Simulation summary

When Ag5Pb2O6 (C2/m) is calculated with GGA-PBEsol, the formation energy is -0.39 eV per atom. We ran r2SCAN meta-GGA on NaTmO2 (C2/c) and found that its formation energy is -3.15 eV per atom. When Y3Bi5Se12 (R3m) is calculated with r2SCAN+rVV10, the formation energy is -1.07 eV per atom. We ran r2SCAN+U on Ga2Cr3O8 (P1) and found that its formation energy is -2.18 eV per atom. We ran r2SCAN meta-GGA on BaCd (Pm-3m) and found that its formation energy is -0.35 eV per atom. When BeCN2H(NH2) (Cc) is calculated with GGA-PBE, the formation energy is -0.39 eV per atom. We ran r2SCAN meta-GGA on NaHf2VF11 (C2/m) and found that its formation energy is -3.76 eV per atom. When HoScS3 (R32) is calculated with r2SCAN+rVV10, the formation energy is -2.28 eV per atom. We ran r2SCAN meta-GGA on thallous tetrafluoroborate (F-43m) and found that its formation energy is -2.75 eV per atom. We ran r2SCANh on anticotunnite dilithium sulfide and found that its formation energy is -1.48 eV per atom. In experiments on Li2S (Fm-3m), the formation enthalpy is -441.4 kJ/mol (298.15 K). We ran r2SCAN+rVV10 on NaTlTeSe2 (Cmc21) and found that its formation energy is -0.54 eV per atom. When Hf2OSe3 (P-3m1) is calculated with r2SCAN+rVV10, the formation energy is -2.08 eV per atom. When NaInTe2 (R-3m) is calculated with r2SCAN+rVV10, the formation energy is -0.70 eV per atom. We ran r2SCAN+U on Co4OCl6 (F-43m) and found that its formation energy is -1.02 eV per atom. We ran r2SCAN meta-GGA on molybdic anhydride-II and found that its formation energy is -2.04 eV per atom. When MoO3 (Pnma) is measured, the formation enthalpy is -754.3 kJ/mol, or -1.954 eV/atom. When Na2PtH4 (P4/mmm) is calculated with r2SCAN meta-GGA, the formation energy is -0.45 eV per atom.